Within r²SCAN+U, Mn₃Ga₂Si₃O₁₂ garnet is found to have an energy of formation of -2.57 eV/atom.
Within r²SCAN+rVV10, lithium borocarbide (LiBC) in P6₃/mmc is found to have an energy of formation of -0.45 eV/atom.
Within DFT (r2SCAN), TiPt₈ in I4/mmm is found to have an energy of formation of -0.49 eV/atom.
LaAsP₄ in P2₁/m was studied in r²SCAN+rVV10, where its energy of formation equals -0.67 eV/atom.
Ge₄Te₃Se in P1̄ was studied in r²SCAN+D4, where its energy of formation equals -0.06 eV/atom.
Y₄Sn₂C in I4/mmm was studied in DFT (r2SCAN), where its energy of formation equals -0.84 eV/atom.
Within r²SCAN+rVV10, Mo₃S₃I in R3̄ is found to have an energy of formation of -0.74 eV/atom.
Within DFT (r2SCAN), Ag₂₄SeS₇F₈ in R3 is found to have an energy of formation of -0.56 eV/atom.
Ga₄GeSb₂Te in I4̄ was studied in HSE06+D3, where its energy of formation equals -0.19 eV/atom.
Ba₇SnW₁₆O₄₈ in Cm was studied in DFT (r2SCAN), where its energy of formation equals -2.48 eV/atom.
Na₇Sr₈Mn₈FeH₄₈ in P1 was studied in DFT (r2SCAN), where its energy of formation equals -0.32 eV/atom.
Within DFT (r2SCAN), Hf12Zr4N15F in P-3m1 (no spin) is found to have an energy of formation of -1.88 eV/atom.
Within r²SCAN+rVV10, Rh₄Ge₅ in P4̄c2 is found to have an energy of formation of -0.50 eV/atom.
TiNi6Zn in Cmmm was studied in DFT (r2SCAN), where its energy of formation equals -0.21 eV/atom.
Hf₂TiN in C222₁ was studied in DFT (r2SCAN), where its energy of formation equals -1.03 eV/atom.
BaAgBi in P6₃/mmc was studied in DFT (r2SCAN), where its energy of formation equals -0.78 eV/atom.